Formula & Space group & System & Theory & Remark & Result \\
\hline
cubic BAs & F-43m & Ta on B's site & r2SCAN with HSE06 band edges & - & zero-phonon energy for electron capture at a centre of charge +1 1.06 eV \\
polar orthorhombic zirconium oxide & - & Ru$_\text{Zr}$ & r2SCAN with HSE06 band edges & less sure for a partly filled d or f shell; the carriers may be the host's own; a charge may not be stable; the host's gap may be too narrow & (3+/2+) charge transition level above the VBM 0.52 eV; (3+/2+) charge transition level below the CBM 4.98 eV \\
zinc-blende boron monophosphide & #216 & N$_\text{P}$ & r2SCAN with HSE06 band edges & - & single stable charge state of the dopant 0.00 e \\
gas-phase reaction Hf(OMe)4(AsH3) → Hf(OMe)4 + AsH3 & - & - & r2SCAN-D4//PBE0-D3(BJ) & not checked against measurements & bond dissociation enthalpy at 298 K 9.8 kJ/mol \\
hydrogen interstitial defect in amorphous In-Ga-Zn oxide of metal composition In:Ga:Zn = 5:1:6 & - & 162-atom cell, configuration 5, Fermi energy at the conduction band edge, ½H$_2$ reference & HSE06 (relaxed in HSE06) & a learned potential made the glass; the activation energy is too high, to judge by measurements & formation energy of the most stable site plus percolation barrier for migration, charge +1 0.02 eV \\
isolated Ar⁰–Os⁰ atom pair & - & unrestricted formalism, lowest electronic state obtained & scalar-relativistic LDA & unlike r2SCAN's & net number of unpaired electrons at 2 Å 2; net number of unpaired electrons at 2.2 Å 2 \\
clean Si(001)-(2×1) apart from the reaction site & - & reaction SiH2* → Si* + H2(g) (elimination from an adsorbed fragment; the group's H leaves with one of its own H atoms) bridging the two atoms of one dimer (Si and Si), surface cell area 2.36 nm² & HSE06-D3(BJ)//r2SCAN+rVV10 & not checked against measurements; a higher saddle may lie on the way & forward activation energy 1.72 eV; energy barrier of the reverse surface reaction, from adsorbed products 0.06 eV; effective energy barrier including the desorption step (largest climb from any state to any later state) 1.73 eV \\
a (110) superlattice of perovskite SrTiO3 and LaAlO3 & - & 2 and 2 cation planes in turn, stress-free, space group P2/m & r2SCAN+rVV10 & not checked against measurements & average bond length d$_{av}$ of Sr 2.717 Å; minimum Sr bond distance d$_{min}$ 2.559 Å; effective CN of Sr atoms 11.4; maximum Sr displacement from the ideal position 0.05 Å; average bond length d$_{av}$ of La 2.662 Å; minimum La bond distance d$_{min}$ 2.508 Å \\
the reaction Cu(hfac)(cod)* → Cu(cod)* + hfac* on Cu(111) & - & cod: 1,5-cyclooctadiene, hfac: hexafluoroacetylacetonate & harmonic transition-state theory on optB88-vdW//rev-vdW-DF2 & the same calculation in rev-vdW-DF2 missed its lab check on barriers; no saddle was found on the path & log10 k$_{fwd}$ (s⁻¹) at 200 °C 11.8; log10 k$_{fwd}$ (s⁻¹) at 300 °C 12.2; log10 k$_{fwd}$ (s⁻¹) at 400 °C 12.4; log10 of the reactive sticking probability at 300 °C 0.0 \\
gaseous IrCp(PMe3)⁻ & - & doublet, anion of: (cyclopentadienyl)(trimethylphosphine)iridium & ωB97X-D3(BJ) & - & E$_{ZPE}$ 5.349 eV \\
Pca2₁ Hf$_{0.5}$Zr$_{0.5}$O$_2$ with 12.5% Y on cation sites, compensated by vacancies on 3.12% of O sites & - & (111) thin film under +2% epitaxial strain, equal biaxial, one Hf$_{14}$Zr$_{14}$Y$_4$O$_{62}$ SQS supercell, single-domain, Cartesian 1 along the longest lattice vector of the polar cell, 3 along +P with fluorite as the zero of polarization & DFT-r2SCAN & not checked against measurements; the polar phase is strongly distorted & stiffness matrix element C44 62 GPa; stiffness matrix element C55 40 GPa; stiffness matrix element C66 68 GPa \\
polar orthorhombic (Pca21) HfO2 with Gd on 3.12% of the cation sites and Nb on 3.12% of the cation sites & - & stress-free, one quasi-random Hf30GdNbO64 cell, uniform polarization reversal through the tetragonal structure & r2SCAN+rVV10 & this method missed its lab check; real films switch at far lower fields & intrinsic coercive field from max. dE/dP along the path, forward switching 17.4 MV/cm; intrinsic coercive field from the maximum slope of the switching path, backward 17.1 MV/cm \\
reaction MoF* + H* → Mo* + HF* on Mo(110) & - & - & RPBE//rev-vdW-DF2 & the saddle is only one stage's, and another may be higher; DFT didn't follow the whole path; the top lies below the separated reactants or products & E$_{TS}$ − E$_{IS}$, with the reactants adsorbed separately as the initial state 1.79 eV \\
gaseous BCl2(PH3) & - & name: dichloro(phosphine)boron & PBE0-D3(BJ)//ωB97X-D3(BJ) & not checked against measurements & vertical ionization energy 6.72 eV; adiabatic ionization energy 6.27 eV; vertical EA 0.16 eV; EA_ad 0.86 eV; vertical electron detachment energy of the anion 2.98 eV \\
elemental tantalum (Ta) & #229 & [1$\bar{1}$1]-oriented step edge on the (110) face, vicinal model: unreconstructed (6 5 $\bar{1}$), single-height steps, terrace width = 14.7 Å & DFT-PBEsol & such dipoles came out smaller than the few measured ones & electric dipole moment of one repeat length of step (positive for work function change ΔΦ < 0) 0.345 D \\
amorphous oxide of In and Zn in the atomic ratio 1:3 & - & Zn atom (neighbours O at 1.94, 1.96 and 2.03 Å; H at 1.64 Å; nearest metal Zn at 2.79 Å; 1.64 Å from the defect) at an O vacancy holding two H (charge 0; as two H on metals; the missing O was bonded to 2 In and 2 Zn; nearest metals Zn at 1.9 Å, Zn at 2.3 Å, In at 2.4 Å, In at 2.6 Å and Zn at 2.7 Å) & LAK on r2SCAN geometries & such values missed their lab check; a learned potential made the glass; includes a lasting rearrangement of the glass & ⁶⁷Zn quadrupolar coupling constant C_Q 31.0 MHz; quadrupolar asymmetry parameter η$_Q$ 0.49 \\